First-principles data

first transition state (TS1) along the pathway by which HF breaks the Ge–O bond of GeCl₂(OH)-OGeH₃ (a cluster representing GeO₂) in water, 3 further explicit waters, etchant at 1 mol/L, associative path; at this point: Ge-F forms and 2 H transfers / B3LYP-D4/C-PCM / Ge–O(leaving group) distance: 1.757 Å / modulus of the imaginary frequency ωi: 159 1/cm / forming Ge–F bond distance: 2.430 Å / ∠(incoming group···central atom–leaving group): 81 degrees
first intermediate in the aqueous cleavage of the Ge-O bond of Ge(OH)3-OSi(OH)3 (a cluster model of SiGe's oxide) by water, 3 further explicit waters, in pure water, associative path; at this point: adduct / B3LYP-D4/C-PCM / Ge–O(leaving group) distance: 1.843 Å
fourth transition state in the aqueous cleavage of the Ge-O bond of GeCl2(OH)-OGeH3 (a cluster model of GeO2) by F⁻, 3 further explicit waters, etchant at 1 mol/L, associative path; at this point: Ge-O breaks / B3LYP-D4/C-PCM / Ge–O(leaving group) distance: 2.786 Å / modulus of the imaginary frequency ωi: 62 1/cm
the second transition state in the aqueous cleavage of the Ge-O bond of Ge(OH)3-OSi(OH)3 (a cluster model of SiGe's oxide) by HCl, 3 further explicit waters, etchant at 1 mol/L, its parts already together, associative path; at this point: H transfer / B3LYP-D4/C-PCM / Ge–O(leaving group) distance: 1.981 Å / modulus of the imaginary frequency ωi: 518 1/cm
the intermediate in the aqueous cleavage of the Ge-O bond of Ge(OH)3-OSiH3 (a cluster model of SiGe's oxide) by H2O2 (keeping its O-O bond), 3 further explicit waters, etchant at 1 mol/L, associative path; at this point: adduct / B3LYP-D4/C-PCM / Ge–O(leaving group) distance: 1.851 Å
first transition state in the aqueous cleavage of the Ge-O bond of Ge(OH)2F-OSiH3 (a cluster model of SiGe's oxide) by HF2⁻, 3 further explicit waters, etchant at 1 mol/L, associative path; at this point: Ge-F forms / B3LYP-D4/C-PCM / Ge–O(leaving group) distance: 1.756 Å / modulus of the imaginary frequency ωi: 59 1/cm / forming Ge–F bond distance: 2.692 Å / ∠(incoming group···central atom–leaving group): 82 degrees
gaseous Ge(OH)3⁺, singlet, cation of: trihydroxogermanium / ωB97X-D3(BJ) / distance from the germanium centre to a ligand oxygen atom: 1.694 Å / O–Ge–O angle: 120 degrees
intermediate in the aqueous cleavage of the Ge-O bond of GeH2(GeH3)-OH (a cluster model of germanium) by HF with H3O⁺, 3 further explicit waters, etchant at 1 mol/L, its parts already together, associative path; at this point: adduct / B3LYP-D4/C-PCM / Ge–O(leaving group) distance: 2.420 Å / germanium–fluorine distance in the new bond: 1.909 Å / angle between the newly formed bond and the leaving-group bond: 175 degrees
Int2 (Ge(OGeH₃)(OH)₂-OGeH₃ + HF, Ge–O cleavage, GeO₂ cluster model, aq.), 3 further explicit waters, etchant at 1 mol/L, associative path; at this point: adduct / B3LYP-D4/C-PCM / Ge–O(leaving group) distance: 1.946 Å / germanium–fluorine distance in the new bond: 1.864 Å / angle between the newly formed bond and the leaving-group bond: 179 degrees
third transition state for cleavage of the Ge–O bond in the GeO₂ cluster model Ge(OH)F₂-OGe(OH)₃ by OH⁻ in aqueous solution, 3 further explicit waters, etchant at 1 mol/L, associative path; at this point: 2 H transfers / B3LYP-D4/C-PCM / Ge–O(leaving group) distance: 1.779 Å / modulus of the imaginary frequency ωi: 899 1/cm
the second intermediate in the aqueous cleavage of the Ge-O bond of GeF3-OSiH3 (a cluster model of SiGe's oxide) by water, 3 further explicit waters, in pure water, associative path; at this point: adduct / B3LYP-D4/C-PCM / Ge–O(leaving group) distance: 1.810 Å
second intermediate in the aqueous cleavage of the Ge-O bond of GeH3-OH by HF, 3 further explicit waters, etchant at 1 mol/L, associative path; at this point: adduct / B3LYP-D4/C-PCM / Ge–O(leaving group) distance: 2.339 Å / germanium–fluorine distance in the new bond: 1.900 Å / angle between the newly formed bond and the leaving-group bond: 177 degrees
gaseous Ge(O)H⁻, singlet, anion of: hydridooxogermanium / ωB97X-D3(BJ) / interatomic distance d(Ge-O): 1.687 Å / interatomic distance d(Ge-H): 1.692 Å / angle H-Ge-O: 103 degrees
gaseous Ge(OH)(Me-amd), name: (N,N'-dimethylacetamidinato)(hydroxo)germanium / ωB97X-D3(BJ) / interatomic distance d(Ge-O): 1.806 Å / distance from the germanium centre to a ligand nitrogen atom: 2.064 Å / N–Ge–N angle: 63 degrees / angle N-Ge-O: 99 degrees
intermediate 1 in the scission of the Ge-O bond of GeO₂ (cluster model Ge(OH)₂F-OGe(OH)₃) by the HF₂⁻ anion in an aqueous medium, 3 further explicit waters, etchant at 1 mol/L, associative path; at this point: adduct / B3LYP-D4/C-PCM / Ge–O(leaving group) distance: 1.808 Å
the third transition state in the aqueous cleavage of the Ge-O bond of Ge(OH)2F-OGe(OH)3 (a cluster model of GeO2) by F⁻, 3 further explicit waters, etchant at 1 mol/L, associative path; at this point: 2 H transfers / B3LYP-D4/C-PCM / Ge–O(leaving group) distance: 2.003 Å / modulus of the imaginary frequency ωi: 557 1/cm
second activated complex formed as F⁻ breaks the Ge–O bond of Ge(OH)F₂-OGe(OH)₃ (a cluster mimicking GeO₂) in aqueous solution, 3 further explicit waters, etchant at 1 mol/L, associative path; at this point: Ge-O forms / B3LYP-D4/C-PCM / Ge–O(leaving group) distance: 1.814 Å / modulus of the imaginary frequency ωi: 77 1/cm / forming Ge–O bond distance: 2.874 Å / ∠(incoming group···central atom–leaving group): 74 degrees
gaseous Ge(OH)2⁻, doublet, anion of: dihydroxogermanium / ωB97X-D3(BJ) / distance from the germanium centre to a ligand oxygen atom: 1.893 Å / O–Ge–O angle: 95 degrees
third TS of the aqueous GeCl(OH)₂-OGeH₃ + HCl reaction (Ge-O bond-breaking pathway, cluster model of GeO₂), 3 further explicit waters, etchant at 1 mol/L, its parts already together, associative path; at this point: Ge-O breaks / B3LYP-D4/C-PCM / Ge–O(leaving group) distance: 2.480 Å / modulus of the imaginary frequency ωi: 89 1/cm
third transition state in the aqueous cleavage of the Ge-O bond of Ge(OH)2F-OSiH3 (a cluster model of SiGe's oxide) by acid hydrolysis with H3O⁺, 3 further explicit waters, etchant at 1 mol/L, associative path; at this point: Ge-O breaks / B3LYP-D4/C-PCM / Ge–O(leaving group) distance: 2.773 Å / modulus of the imaginary frequency ωi: 49 1/cm
second intermediate in the aqueous cleavage of the Ge-O bond of Ge(OH)2F-OSiH3 (a cluster model of SiGe's oxide) by HF, 3 further explicit waters, etchant at 1 mol/L, associative path; at this point: adduct / B3LYP-D4/C-PCM / Ge–O(leaving group) distance: 1.819 Å
second transition state in the aqueous cleavage of the Ge-O bond of Ge(OH)3-OSiH3 (a cluster model of SiGe's oxide) by acetic acid, 3 further explicit waters, etchant at 1 mol/L, associative path; at this point: H transfer / B3LYP-D4/C-PCM / Ge–O(leaving group) distance: 1.978 Å / modulus of the imaginary frequency ωi: 454 1/cm
first transition state (TS1) along the pathway by which HCl breaks the Ge–O bond of GeCl₃-OGeH₃ (a cluster representing GeO₂) in water, 3 further explicit waters, etchant at 1 mol/L, its parts already together, associative path; at this point: Ge-Cl forms / B3LYP-D4/C-PCM / Ge–O(leaving group) distance: 1.756 Å / modulus of the imaginary frequency ωi: 91 1/cm / forming Ge–Cl bond distance: 2.898 Å / ∠(incoming group···central atom–leaving group): 81 degrees
the first transition state in the aqueous cleavage of the Ge-O bond of Ge(OH)3-OSiH3 (a cluster model of SiGe's oxide) by HF2⁻, 3 further explicit waters, etchant at 1 mol/L, associative path; at this point: Ge-F forms / B3LYP-D4/C-PCM / Ge–O(leaving group) distance: 1.802 Å / modulus of the imaginary frequency ωi: 88 1/cm / forming Ge–F bond distance: 2.483 Å / ∠(incoming group···central atom–leaving group): 172 degrees
the second transition state in the aqueous cleavage of the Ge-O bond of Ge(OGeH3)(OH)2-OGeH3 (a cluster model of GeO2) by HCl, 3 further explicit waters, etchant at 1 mol/L, its parts already together, associative path; at this point: Ge-O breaks / B3LYP-D4/C-PCM / Ge–O(leaving group) distance: 2.504 Å / modulus of the imaginary frequency ωi: 76 1/cm
intermediate 1 in the scission of the Ge-O bond of GeO₂ (cluster model GeF₃-OGe(OH)₃) by the HF₂⁻ anion in an aqueous medium, 3 further explicit waters, etchant at 1 mol/L, associative path; at this point: adduct / B3LYP-D4/C-PCM / Ge–O(leaving group) distance: 1.764 Å
second intermediate in the aqueous cleavage of the Ge-O bond of GeH(GeH3)2-OH (a cluster model of germanium) by HF2⁻, 3 further explicit waters, etchant at 1 mol/L, associative path; at this point: adduct / B3LYP-D4/C-PCM / Ge–O(leaving group) distance: 2.468 Å / germanium–fluorine distance in the new bond: 1.889 Å / angle between the newly formed bond and the leaving-group bond: 175 degrees
third transition state in the aqueous cleavage of the Ge-O bond of GeF3-OSiH3 (a cluster model of SiGe's oxide) by water, 3 further explicit waters, in pure water, associative path; at this point: 2 H transfers / B3LYP-D4/C-PCM / Ge–O(leaving group) distance: 1.923 Å / modulus of the imaginary frequency ωi: 392 1/cm
aqueous Ge–O cleavage intermediate of Ge(OH)₃-OGe(OH)₃ (cluster model for GeO₂) with OH⁻ as the attacking species, 3 further explicit waters, etchant at 1 mol/L, associative path; at this point: adduct / B3LYP-D4/C-PCM / Ge–O(leaving group) distance: 1.908 Å
second intermediate in the aqueous cleavage of the Ge-O bond of Ge(OH)3-OSiH3 (a cluster model of SiGe's oxide) by HF2⁻ with NH4⁺, 3 further explicit waters, etchant at 1 mol/L, its parts already together, associative path; at this point: adduct / B3LYP-D4/C-PCM / Ge–O(leaving group) distance: 2.095 Å / germanium–fluorine distance in the new bond: 1.828 Å / angle between the newly formed bond and the leaving-group bond: 175 degrees
the second intermediate in the aqueous cleavage of the Ge-O bond of GeCl(OH)2-OGeH3 (a cluster model of GeO2) by HF2⁻, 3 further explicit waters, etchant at 1 mol/L, associative path; at this point: adduct / B3LYP-D4/C-PCM / Ge–O(leaving group) distance: 1.996 Å / germanium–fluorine distance in the new bond: 1.834 Å / angle between the newly formed bond and the leaving-group bond: 177 degrees
second intermediate in the aqueous cleavage of the Ge-O bond of Ge(OH)3-OGe(OH)3 (a cluster model of GeO2) by H2O2 (keeping its O-O bond), 3 further explicit waters, etchant at 1 mol/L, associative path; at this point: adduct / B3LYP-D4/C-PCM / Ge–O(leaving group) distance: 2.016 Å